{"compound": "ordered Ba0.5Ca0.5O", "space_group": "P4/mmm, #123", "method": "HSE", "E_form [eV atom⁻¹]": -2.6}
{"compound": "IrRh6In", "space_group": "P4/mmm, #123", "system": "[001] axis strained uniaxially by +3%", "method": "GGA-PBEsol", "electronic density of states near the Fermi level (within about 0.2 eV) [states/eV per atom]": 0.912, "elastic strain energy [meV per atom]": 9.871, "uniaxial stress (tension positive) [GPa]": 7.511}
{"compound": "RbNiO6I", "space_group": "P312, #149", "method": "revTPSS", "remark": "doubtful", "hole effective mass (harmonic mean over directions) [m_e]": 4.256}
{"compound": "CsVN2", "space_group": "Fd-3m, #227", "method": "revTPSS", "calculated band-gap energy [eV]": 0.6}
{"compound": "Mg3Cd3S4Se2", "space_group": "P3m1, #156", "method": "GGA-PBEsol", "calculated lowest direct bandgap [eV]": 1.326}
{"compound": "BaCaTi2O6", "space_group": "Amm2", "method": "GGA-PBEsol", "calculated band-gap energy [eV]": 2.1}
{"compound": "SrCuSeF", "space_group": "P4/nmm", "system": "-0.75% biaxial strain in the (001) plane", "method": "r²SCAN", "electron effective mass [m_e]": 0.28}
{"compound": "Sr2ZrIrO6", "space_group": "C2/m, #12", "system": "under an applied pressure of 6 GPa", "method": "GGA-PBEsol", "net spin moment [μB/atom]": 0.1}
{"compound": "N", "space_group": "P42/mnm", "system": "at 2 GPa", "method": "HSE06+D3", "electron effective mass [m_e]": 0.98}
{"compound": "Cr2FeGaN", "space_group": "P4/mmm", "method": "r²SCAN", "remark": "doubtful", "cell volume per atom [Å³ per atom]": 12}
{"compound": "S", "space_group": "P3221, #154", "method": "rev-vdW-DF2", "remark": "doubtful: it relaxed to a cell whose proportions differ from the given one's by over 8%", "electron effective mass [m_e]": 0.59}
{"compound": "Hf2TlC MAX phase", "system": "[0001] axis strained uniaxially by -3%", "method": "HSE12s", "electronic density of states near the Fermi level (within about 0.2 eV) [states/eV per atom]": 0.188}
{"compound": "Cu3Ag3Sn2Sb2", "space_group": "Pm, #6", "method": "HSE", "calculated band-gap energy [eV]": 0.0}
{"compound": "GaAlPAs", "space_group": "Pmm2, #25", "method": "r²SCAN", "energy at which optical absorption first reaches 10 per micrometre [eV]": 2.886, "optical reflectivity at a wavelength of 589 nm [%]": 30.03, "real part of the complex refractive index at 589 nm": 3.423, "imaginary refractive index (589 nm)": 0.076, "real part of the complex refractive index at 193 nm": 1.530, "imaginary refractive index (193 nm)": 2.870}
{"compound": "C4F6", "space_group": "R-3m", "system": "+3% biaxial strain in the (0001) plane", "method": "HSE06+D3", "calculated band-gap energy [eV]": 7.8}
{"compound": "Cu2Al3", "space_group": "P-3m1", "method": "r²SCAN", "cell volume per atom [Å³ per atom]": 15}
{"compound": "Ti5Pt4NiGe5", "space_group": "R3m, #160", "system": "under an applied pressure of 6 GPa", "method": "revTPSS", "electron effective mass [m_e]": 1.95}
{"compound": "BaAgN", "space_group": "C2/c, #15", "system": "[010] axis strained uniaxially by +1.2%", "method": "GGA-PBEsol", "calculated band-gap energy [eV]": 0.3}
{"compound": "MoCo2Cu", "space_group": "I4/mmm, #139", "method": "MACE-MPA-0 (machine-learned potential)", "remark": "without LO-TO splitting", "ω_max(Γ) [1/cm]": 240}
{"compound": "Ga5NAs3Sb", "space_group": "R3m, #160", "method": "BEEF-vdW", "E_form [eV atom⁻¹]": -0.1}
{"compound": "ZrMo2O8", "space_group": "C2/m, #12", "method": "r²SCAN", "hole effective mass (harmonic mean over directions) [m_e]": 2.248}
{"compound": "LaCmBr3Cl3", "space_group": "P-6, #174", "system": "+3% [11-20] uniaxial strain, lateral dimensions fixed", "method": "HSE", "largest on-site spin moment [μB]": 6.788}
{"compound": "HfTi2PdNi3As4", "space_group": "Pm", "method": "GGA-PBEsol", "electronic density of states near the Fermi level (within about 0.4 eV) [states/eV per atom]": 0.401, "Voigt–Reuss–Hill shear modulus [GPa]": 68.09, "E_VRH [GPa]": 177.8, "Poisson's ratio (Voigt–Reuss–Hill average)": 0.306, "longitudinal wave speed cL in a polycrystal [km/s]": 5.351, "polycrystalline shear wave velocity [km/s]": 2.831}
{"compound": "C3H5AuClN", "space_group": "P21/m, #11", "system": "under an applied pressure of 8 GPa", "method": "HSE06+D3", "cell volume per atom [Å³ per atom]": 9}